At the ωB97M-V/SMD//B3LYP-D4 level, the H3PO4-induced splitting of the Si–N bond in a water-solvated silicon nitride cluster (SiF3-N(SiH3)2) (with 6 extra explicit water molecules and 1 M etchant, via an associative route) (remark: this method missed its lab check) shows an electronic energy of the product complex relative to the separated reactants of -78.7 kJ/mol.